Calculated properties

Within HSE06, orthorhombic Ga5N3O3 (space group Pmm2) is found to have a bulk modulus of 121 GPa. trigonal scandium silver selenide (ScAgSe2) (space group P3m1) was studied in SevenNet-0 (machine-learned potential), where its shear modulus (Hill average) equals 11.32 GPa, its Young's modulus (Hill average) equals 31.71 GPa, its elastic constant C11 equals 75.52 GPa, its elastic constant C12 equals 38.79 GPa, its elastic constant C13 equals 42.40 GPa and its elastic constant C33 equals 78.96 GPa. BiGaO2S (space group P4mm) was studied in vdW-DF2, where its elastic constant C13 equals 42.11 GPa, its elastic constant C33 equals 122.1 GPa, its elastic constant C44 equals 22.56 GPa, its Poisson's ratio (Hill average) equals 0.311, its longitudinal speed of sound in a polycrystal equals 4.482 km/s and its transverse speed of sound in a polycrystal equals 2.348 km/s. SrRhGa (space group P4/nmm) (-1.5% biaxial strain in the (001) plane) was studied in HISS, where its computed band gap equals 0.00 eV.